Computed values

Formula & Space group & Method & Spin-orbit-induced spin splitting in the valence band [meV] & Valence-band spin-splitting coefficient α [eV Å] & Spin-splitting energy ΔE (CB) [meV] & Conduction band spin splitting parameter αc [eV Å] \\
\hline
KTl2YCl6 & No. 14 & r2SCAN + spin-orbit coupling & 0.00 & 0.00 & 0.00 & 0.00 \\